DFT results

r2SCAN with HSE06 band edges gives a F-site vacancy (V_F) in orthorhombic KSrF3 [Pmmn] (site multiplicity 2, Wyckoff letter b, coordinates 0.25, 0.75, 0.09) (remark: By its imaginary polar vibration the perfect crystal would distort at 0 K, and these numbers are for the undistorted form) a ZPL energy for hole capture by the 0 charge state of 6.87 eV, a Franck–Condon shift for hole capture at charge 0 of 1.54 eV, an average phonon energy ⟨ħω⟩ for hole trapping at a defect of charge 0 of 27 meV, a lower bound on the Huang–Rhys factor S for hole capture in charge state 0 of 56.4, a classical NMP hole-capture barrier (initial charge state 0) of 4.63 eV and an emission peak energy for radiative hole capture in charge state 0 of 5.33 eV.
r2SCAN+rVV10 with HSE06 band edges gives interstitial H (H_i) in tetragonal BaSnF4 a charge-state transition level (−1/+1) referenced to the VBM of 2.66 eV and a charge-state transition level (−1/+1) under the CBM of 1.74 eV.
DFT-r2SCAN predicts that the (10-10) hexagonal Mg2AuAl surface [P6_3/mmc] (2 Al termination above Mg2Au and, on the other side, Mg2Au termination above Mg2Au) has a mean specific surface energy of 1.19 J/m^2 and an average isotropic surface stress (positive = tensile) of 0.9 N/m.
DFT-r2SCAN predicts that the (010) orthorhombic CaLaZn3 surface [Cmcm] (Ca termination above Zn) has a perpendicular relaxation of the outermost calcium atoms away from the slab's central plane of -0.02 Å.